Computed values

## otherwise H-covered InN(0001), reaction Cl* → Cl(g) (desorption of a radical) at a surface In atom, H on three top atoms in four, a neighbouring In bears H, 1.30 nm² cell
RPBE//r2SCAN+rVV10 results
remark: not checked against measurements
energy of desorption: 3.27 eV

## H-passivated InN(000-1), reaction H* → H(g) (desorption of a radical) at a surface N atom, H on three top atoms in four, 1.30 nm² cell
r2SCAN+rVV10 results
remark: not checked against measurements
energy of desorption: 4.70 eV